DFT results

TASK on r2SCAN geometries gives wurtzite CdS (P6₃mc) with an In-for-Cd substitution of 6.25%, 1.2×10²¹ per cm³ (ordered neutral dopants, r2SCAN+rVV10 lattice parameters of the pristine host, spin-orbit coupling neglected) (remark: not checked against measurements; its carriers are neither clearly free nor bound) a mean energy of the majority-spin In s level in the conduction band (above the valence band edge) of 3.27 eV, a bottom of the majority-spin In s level in the conduction band (above the valence band edge) of 2.53 eV, a top of the majority-spin In s level in the conduction band (above the valence band edge) of 3.57 eV, a filling of the majority-spin In s level in the conduction band of 70 % and a share on In of the majority-spin In s level in the conduction band of 35 %.